DFT results

optB88-vdW gives Hf6CuAuAl4 (#139) (remark: doubtful: it includes the strain energy of another functional's geometry) a ΔE_f of -0.35 eV per atom.

DFT-PBEsol gives MnFe8Pt3 (#47) (remark: not the ground state) a ΔE_f of -0.01 eV per atom.

MACE-MPA-0 (machine-learned potential) predicts that Ag2Se3 (Fdd2) has a ΔE_f of -0.02 eV per atom.

N12 gives Pd4Ag3Al (#139) a ΔE_f of -0.32 eV per atom.